When cleavage along a (10-10) plane doped with Al at Ta sites in hexagonal tantalum mononitride (P-6m2) (WC-type lattice, Al density 2.95 nm⁻² or 1 in 4 primitive plane cells, charge-neutral cell, cut between atomic layers 1.70 Å apart, exposing N on one side and Ta on the other) is calculated with r²SCAN+rVV10 on r²SCAN geometries (remark: not checked against measurements; r2SCAN probably overstates the clean faces' magnetism), the change in rigid work of separation per Al atom relative to the pure crystal is -3.16 eV, the critical stress σ<sub>c</sub> for rigid cleavage, estimated at the r²SCAN peak-stress opening is 51.6 GPa and the relative change in peak traction compared with the pure crystal, estimated at the r2SCAN peak opening is -20.6 %.